Crystal  Functional  Remark  Energy change on adsorbing an isolated atom on the surface (negative if bound) [eV]
individual Co adatom on Cu(100) in the presence of 0.25 ML of coadsorbed O  r²SCAN+rVV10  this method missed its lab check on metal adatoms; the added element's arrangement is assumed  -3.982
zirconium adatom on rhodium (110)  r²SCAN+rVV10  this method missed its lab check on metal adatoms; the adatom is metastable, as it's lower once it enters or rearranges the surface; the slab's magnetism may be an artefact  -7.865
sulfur adatom on aluminum (100)  RPBE  not checked against measurements  -4.481
magnesium adatom on tungsten (211)  RPBE  the same calculation in r2SCAN+rVV10 missed its lab check on metal adatoms  -2.158
platinum adatom on ruthenium (10-10)  GGA-PBEsol  the same calculation in r2SCAN+rVV10 missed its lab check on metal adatoms  -6.534
isolated Au_ad on Ag(111) (biaxial tension, ε = 3%)  GGA-PBEsol  the same calculation in r2SCAN+rVV10 missed its lab check on metal adatoms  -3.031
Y monomer on the bare TiN(111) surface with Ti termination  rev-vdW-DF2  the same calculation in r2SCAN+rVV10 missed its lab check on metal adatoms  -4.580
magnesium adatom on platinum (100)  r²SCAN+rVV10  this method missed its lab check on metal adatoms  -4.188
magnesium adatom on tantalum (100)  RPBE  the same calculation in r2SCAN+rVV10 missed its lab check on metal adatoms  -1.320
a single Fe adatom on bare AlN(10-10)  HSE06+D3(BJ)//r²SCAN+rVV10  the same calculation in r2SCAN+rVV10 missed its lab check on metal adatoms  -2.460
a single Mn adatom on bare NiSi(010), in the setting Pnma, whose b is the shortest axis  rev-vdW-DF2  the same calculation in r2SCAN+rVV10 missed its lab check on metal adatoms; the thin slab distorts; the surface is metastable, as it has a lower form  -3.859
isolated Al(ads) on biaxially strained Mo(110) (ε = −3%, compressive)  r²SCAN+rVV10  this method missed its lab check on metal adatoms  -4.123
one iridium atom adsorbed on the bare (001) face of β-phase Mo2N  rev-vdW-DF2  the same calculation in r2SCAN+rVV10 missed its lab check on metal adatoms; the adatom is metastable, as it's lower once it enters or rearranges the surface  -6.768
O on 1L 1T-HfS2 (one adsorbed atom)  HSE06+D3(BJ)//r²SCAN+rVV10  not checked against measurements; the adatom is metastable, as it's lower once it enters or rearranges the surface  -3.511
single B adatom on clean GaN(10-10)  GGA-PBEsol  not checked against measurements; the adatom is metastable, as it's lower once it enters or rearranges the surface  -5.010
a single F adatom on monolayer MoSe2  HSE06+D3(BJ)//r²SCAN+rVV10  not checked against measurements  -1.340
single Nb_ad on bare, dimerized Si(100) (buckled, p(2×2))  rev-vdW-DF2  the same calculation in r2SCAN+rVV10 missed its lab check on metal adatoms  -6.168
manganese adatom on iron (100)  RPBE  the same calculation in r2SCAN+rVV10 missed its lab check on metal adatoms; functionals disagree on its spin  -2.382
a single P adatom on bare ZrN(100)  RPBE  not checked against measurements; the program warned about an electronic state  -3.855
N on 1L 1T-PtS2 (one adsorbed atom)  rev-vdW-DF2  not checked against measurements; the adatom is metastable, as it's lower once it enters or rearranges the surface  -2.600
a single H adatom on bare InAs(110)  r²SCAN+rVV10  not checked against measurements  -1.808
isolated Pt(ads) on biaxially strained Ti(0001) (ε = −3%, compressive)  r²SCAN+rVV10  this method missed its lab check on metal adatoms; probably depends on the cell's size; the clean slab's structure differs between functionals  -7.291
lone Cu adatom on biaxially stretched single-layer WSe2 (1.5% tensile strain)  r²SCAN+rVV10  this method missed its lab check on metal adatoms  -1.369
hydrogen adatom on gold (100)  r²SCAN+rVV10  not checked against measurements  -2.316
single Ni adatom on Ni(111) at −3% biaxial strain  r²SCAN+rVV10  this method missed its lab check on metal adatoms  -3.579
a single Ni adatom on bare anatase TiO2(101)  GGA-PBEsol  the same calculation in r2SCAN+rVV10 missed its lab check on metal adatoms; the adatom is metastable, as it's lower once it enters or rearranges the surface; it lies within the top layers, so is no ordinary adatom  -3.680
a single Zr adatom on monolayer 1T-SnS2  HSE06+D3(BJ)//r²SCAN+rVV10  the same calculation in r2SCAN+rVV10 missed its lab check on metal adatoms; the program warned about an electronic state; may depend on the cell and k-mesh  -6.284
indium adatom on iridium (100)  GGA-PBEsol  the same calculation in r2SCAN+rVV10 missed its lab check on metal adatoms  -4.480
a single Y adatom on diamond(111), with one H on each top C atom  HSE06+D3(BJ)//r²SCAN+rVV10  the same calculation in r2SCAN+rVV10 missed its lab check on metal adatoms  -0.526
a single Ta adatom on Pd(100)  GGA-PBEsol  the same calculation in r2SCAN+rVV10 missed its lab check on metal adatoms; the adatom is metastable, as it's lower once it enters or rearranges the surface  -9.374
single F adatom on clean NiAl(110)  rev-vdW-DF2  not checked against measurements  -4.867
single N adatom on clean GaAs(110)  GGA-PBEsol  not checked against measurements; the adatom is metastable, as it's lower once it enters or rearranges the surface  -3.308